Calculated properties

When the (11-20) face of AlNbC2 (space group R-3m) (9.3 Å thin film) is calculated with DFT-LDA, the density of states N(E) averaged over approximately EF ± 0.2 eV is 0.293 states/eV per atom.
We ran r2SCAN meta-GGA on substitutional Co on the Pt site (Co_Pt) in PtPd4InGe (space group P4/mmm) (site fraction 1/4) (remark: doubtful) and found that its substitutional energy is 0.8 eV.
When the (100) surface of LiCaBi (space group Pnma) (15.4 Å film) is calculated with HSE12s, the calculated direct gap Eg,dir is 0.856 eV.
We ran SCAN on Zr3Nb3Pt2 (space group R32) (remark: doubtful: it includes the strain energy of another functional's geometry) and found that its energy of mixing ΔE_mix (reference states: Nb3Pt and Zr3Pt, both in space group Pm-3n) is -13.02 meV/atom.
We ran r2SCAN meta-GGA on Be2SnSiSb4 (space group I-4) and found that its density is 5.114 g/cm³, its avg. NN distance rNN is 2.519 Å, its length of lattice vector a is 5.955 Å, its unit-cell edge length c is 11.94 Å and its avg. distance from Sb to its 4 NNs is 2.588 Å.
When a neutral native Ba interstitial (Ba_i) in Ba5Sr4Ca4 (space group P-1) (26-atom supercell) is calculated with HISS (remark: doubtful: the cells may differ in a second way, such as a distortion that only some of them made, so their differences needn't come from the stated change), the density of states N(E) averaged over approximately EF ± 0.4 eV is 1.130 states/eV per atom.
When the (110) face of PbSn2SSe2 (space group I4/mmm) (8.9 Å thin film) is calculated with DFT-LDA, the conduction band minimum below the vacuum level is 4.0 eV.
We ran PET-OMat-S (machine-learned potential) on Ge substituting for Si (6-fold site) in TiCoSi4 (space group R-3m) (1 in 16) and found that its substitutional energy is 0.6 eV.
We ran r2SCAN meta-GGA on the (10-10) face of Hf2AsP (space group R-3m) (4.3 Å thin film) (remark: doubtful: it includes the strain energy of another functional's geometry) and found that its surface energy per unit area is 1.3 J/m2.
We ran HSE03 on the (100) face of La2NiGaSi2 (space group Imm2) (6.2 Å thin film) and found that its work function φ is 3.7 eV.
We ran PBEsol+DMFT on Bi substituting for Nb (site 1 of 2) in ZrNb2MoS8 (space group P3m1) (1 in 6) and found that its largest local d moment surviving at long times in the paramagnet is 0.317 μ_B and its maximum equal-time d-shell moment is 1.780 μ_B.
We ran HSE06 hybrid DFT on Li substituting for Ga (site 1 of 2) in hexagonal Ga2S3 (space group P61) (1 in 12) (remark: doubtful: it includes the strain energy of another functional's geometry) and found that its substitutional energy is 0.3 eV.
We ran PET-OMat-S (machine-learned potential) on substitutional Ta on the Sc site (Ta_Sc) (8-fold site) in Sc5Si3 (space group P6_3/mcm) (site fraction 1/30) and found that its substitutional energy is 0.7 eV.
When Sr substituting for Eu in EuPt4In (space group F-43m) (1 in 4) is calculated with r2SCAN-L, the density of states N(E) averaged over approximately EF ± 0.4 eV is 1.181 states/eV per atom, the spin polarisation in the vicinity of the Fermi level is 68.30 %, the total spin moment ms of the cell is 19.94 μ_B and the largest atomic spin magnetic moment is 6.393 μ_B.
We ran HSE06 hybrid DFT on SbAs2Se6 (space group C2/c) and found that its calculated E_gap is 0.0 eV.
When the (001) surface of WPd4 (space group I4/m) (9.6 Å film) is calculated with r2SCAN meta-GGA, the surface energy per unit area is 2.3 J/m2.
We ran DFT (PBEsol) on a neutral Pt vacancy (next to 4 Al and 8 Pt) in MgPt6Al (space group P4/mmm) (32-atom cell) and found that its density of states N(E) averaged over approximately EF ± 0.4 eV is 0.685 states/eV per atom.
When the (11-20) surface of Ta4CN3 (space group P-6m2) (4.4 Å film) is calculated with r2SCAN meta-GGA, the work function φ is 4.3 eV.
We ran DFT (PBEsol) on the (11-20) face of In4AlN2As3 (space group R3m) (7.8 Å thin film) and found that its ionization energy is 5.0 eV.
When the (001) surface of CaInF6 (space group Fm-3m) (17.2 Å film) is calculated with r2SCAN+D3(BJ), the surface energy per unit area is 0.3 J/m2.
We ran DFT (PBEsol) on the (110) face of CsCl-type YAl (10.1 Å thin film) and found that its work function φ is 3.3 eV.
We ran r2SCAN meta-GGA on substitutional Ge on the As site (Ge_As) in Sc4AsSb3 (space group Cmmm) (site fraction 1/4) and found that its substitutional energy is 1.7 eV.
When a neutral Al-on-Te antisite (site 2 of 2) in SrAl2Te4 (space group Cccm) (28-atom cell, from the pure elements) is calculated with MACE-MPA-0 (machine-learned potential), the defect formation energy is 3.1 eV.
When InSbSe2 (space group R-3m) is calculated with PET-OMAD-S (machine-learned potential), the bulk elastic modulus is 48 GPa.